DFT results

At the RPBE//rev-vdW-DF2 level, CHCCHC(ads) on Co(0001) (remark: the same calculation in rev-vdW-DF2 missed its lab check) shows a ΔE_form (ref. CH4(g) and H2(g)) of 6.24 eV.
According to rev-vdW-DF2//r2SCAN+rVV10, the reaction In* + 3 F* + 2 Ga(NMe2)3(g) → In vacancy + InF(NMe2)2(g) + 2 GaF(NMe2)2(g) at a top In atom (originally bonded to 6 F) on InF3(01-12) slab (cell area 1.17 nm²) (remark: r2SCAN+rVV10 missed its lab check on which materials etch) has an overall reaction energy, normalized per atom removed of 3.74 eV.
At the rev-vdW-DF2 level, the surface reaction WH2(ads) + H(ads) → WH(ads) + H2(ads) on W(110) (remark: this method puts whole depositions too far uphill) shows a ΔE of reaction with adsorbates at infinite separation of 1.28 eV.
At the PBE0-D3(BJ)//ωB97X-D3(BJ) level, the gas-phase dissociative electron attachment e⁻ + MnMe → Mn + CH3⁻ (remark: not checked against measurements; a ground state's spin is unsure) shows a 0 K thermochemical limit for the reaction of 1.62 eV.
According to rev-vdW-DF2, chd adsorbed on Si-terminated C49-TiSi2(021) (axes a < c < b) (chd: 1,3-cyclohexadiene) has a nearest-neighbour C_ads–Si_surf distance of 1.97 Å and a longest carbon-carbon bond length in the adsorbate of 1.55 Å.
According to r2SCAN+rVV10, wurtzite Al0.75Sc0.25N with Hf on 6.25% of the cation sites and compensating vacancies on 2.08% of the cation sites ((0001) film at -2% biaxial strain, one quasi-random Al32Sc12Hf3N48 cell) has a mean basal-plane Born effective charge of Al (⊥ c) of 2.63 e, an average Born effective charge of Al along the c axis of 2.73 e, a mean basal-plane Born effective charge of Sc (⊥ c) of 3.03 e, an average Born effective charge of Sc along the c axis of 3.30 e, a mean basal-plane Born effective charge of Hf (⊥ c) of 3.66 e and an average Born effective charge of Hf along the c axis of 4.51 e.
According to DD-PBE0 on HSE06 geometries, an In vacancy (V(In)) in c-indium oxide (charge -2, spin 1/2, on the In site with 6 O at a mean 2.19 Å, about C1 symmetry, nucleus: In with 6 O at 2.07 to 2.28 Å, 2.28 Å from the atom with the most spin) (remark: this charge is never the stable one) has an indium-115 quadrupole coupling constant eQV_zz/h of -123 MHz and a ∫(ρ↑ − ρ↓) dV over the atom's Voronoi cell of -0.006 electrons.
According to binary-encounter-Bethe (BEB) theory on Hartree-Fock orbitals with an ωB97M-V threshold, gaseous As(OH)3 (name: trihydroxyarsine) (remark: not checked against measurements) has a σ_ion (total, electron impact, 100 eV) of 8.10 Å², a σ_ion (total, electron impact, 200 eV) of 6.86 Å², a σ_ion (total, electron impact, 500 eV) of 4.24 Å² and a σ_ion (total, electron impact, 1000 eV) of 2.62 Å².
At the ωB97M-V//ωB97X-D3(BJ) level, the gas-phase dissociation ZnMe(OiPr)⁻ → Zn(OiPr) + CH3⁻ (remark: not checked against measurements; the ion is at best metastable) shows a D(0 K) of 2.99 eV.
According to HSE06 ΔSCF on r2SCAN+rVV10 geometries, a C atom (bonded to N and 2 C; one of 2 alike) of intact adsorbed benzotriazole on amorphous HfO2 surface at a coverage of 6.7 OH per nm² (surface coverage 0.84 nm⁻²) (remark: not checked against measurements; one small patch, and a learned potential made the glass) has a core-level C 1s binding-energy shift (relative to C bonded to N and 2 C in gaseous benzotriazole, 1.38, 1.40 and 1.41 Å from its heavy neighbours) of -0.51 eV.
According to ωB97M-V without VV10//ωB97X-D3(BJ), gaseous GaMe(OEt) (name: ethoxo(methyl)gallium) has a permanent dipole moment of 0.95 D.
According to RPBE, B at the Σ9 (221)[1-10] symmetric tilt grain boundary in fcc Cu (one solute atom per 0.77 nm²) (remark: only its sign in r2SCAN was checked against measurements) has a ΔW_sep per solute atom (Rice-Wang), solute at the most stable site of either fracture surface, negative for embrittlement of 0.72 eV.